DFT results

Task: estimate the GGA-PBEsol result for the (11-20) surface of RuIr3 (R-3m) (8.1 Å film).
Answer: surface energy 3.38 J m⁻²

Q: What does optB86b-vdW+U+SOC give for a (100) slab of PrAgSb<sub>2</sub> (P4/nmm) (t<sub>film</sub> = 4.3 Å) (remark: doubtful: it includes the strain energy of another functional's geometry)?
A: The surface energy is 1.05 J m⁻².

Task: estimate the MS0 result for a (100) slab of UIrSi<sub>3</sub> (I4mm) (t<sub>film</sub> = 4.1 Å) (remark: doubtful: it includes the strain energy of another functional's geometry).
Answer: surface energy 1.43 J m⁻²

Q: What does mBEEF give for the neutral Pt vacancy (V<sub>Pt</sub>) (next to 6 In, 4 Pd and 2 Pt) in PtPdIn (C2/m) (36-atom supercell, referenced to the pure elements) (remark: doubtful: it includes the strain energy of another functional's geometry)?
A: The defect formation energy is 1.12 eV.